Al4Ga2Se3S3, two-dimensional (2D) nanosheet / LDA (remark: doubtful) / CBM effective mass 0.49 mₑ
BaCaHf2O6 (I-42m) / r2SCAN / CBM effective mass 0.85 mₑ
Na3BSe2S (Cc) / r2SCAN / CBM effective mass 1.42 mₑ
Pt4SeS3Te4, sheet / r2SCAN (remark: doubtful) / CBM effective mass 1.19 mₑ
CdHgZnS3 (P3m1) / PBEsol / CBM effective mass 0.07 mₑ
Cs2PdPt2Se4 (Fmmm) / rev-vdW-DF2 / CBM effective mass 0.82 mₑ
ScGe2SbS5 (P3m1), two-dimensional (2D) nanosheet, layer count 1 / LDA / CBM effective mass 1.28 mₑ
In2Ga4As3P3 (Cm) / LDA / CBM effective mass 0.05 mₑ
Sc2AlGa3As6 (P31m) / PBEsol / CBM effective mass 0.08 mₑ
Al2CS (R3m) / PW91 / CBM effective mass 0.33 mₑ
BaSrTiSnO6 (I-4) / revPBE / CBM effective mass 0.47 mₑ
InTe (R3m), sheet, 2 layers / vdW-DF / CBM effective mass 0.13 mₑ
Janus SnSSe (P3m1), sheet, 3 layers / r2SCAN+D3(BJ) / CBM effective mass 0.35 mₑ
WSSe (P-3m1) / r2SCAN+D3(BJ) / CBM effective mass 0.53 mₑ
monoclinic indium(II) selenide / LDA / CBM effective mass 0.21 mₑ; vs experiment: InSe (phase not stated): electron mass = 0.143 m_e
Sc3In3Y2N8 (Pm) / mBJ / CBM effective mass 0.44 mₑ
CsTlMg2Cl6 (P-6m2) / LDA / CBM effective mass 0.52 mₑ
NaLiTaNbO6 (R3) / PBE / CBM effective mass 1.20 mₑ
HfZrTiGeO8 (Pmmm) / WC / CBM effective mass 0.39 mₑ
cadmium dichloride (P-4m2), two-dimensional (2D) nanosheet, 3L / LDA / CBM effective mass 0.38 mₑ
Cs4HFI2 (Cmmm) / BLYP / CBM effective mass 0.56 mₑ
WMo2S6 (Cm), two-dimensional (2D) nanosheet, layer count 1 / LDA / CBM effective mass 0.43 mₑ
GaB3N3As (Cm), two-dimensional (2D) nanosheet, layer count 1 / PBE+D3(BJ) / CBM effective mass 0.63 mₑ
W3S5Se (Cm) / GLLB-SC (remark: doubtful) / CBM effective mass 0.57 mₑ